Computed values

Compound	Space group	Functional	Main component Vzz of the EFG tensor at Ba [×10²¹ V/m²]	Quadrupole asymmetry parameter for barium	Magnitude of CQ(Ba) [MHz]	Highest ν_NQR(Ba) [MHz]	Main component Vzz of the EFG tensor at Sr [×10²¹ V/m²]	Quadrupole asymmetry parameter for strontium
BaSrNiF6	P-31c	r²SCAN+U	-1.24	0.00	7.07	3.53	7.40	0.00